* K$_{6}$ZnSe$_{4}$ [P6$_{3}$mc, hexagonal], +1.5% biaxial strain parallel to (0001): r2SCAN volume 33 Å³/atom
* Pb$_{2}$GeSe$_{3}$ [P-3m1, trigonal], [0001]–[1-100] shear strain: +2.4%: LDA energy relative to the unstrained cell 2.598 meV/atom, shear stress 1.379 GPa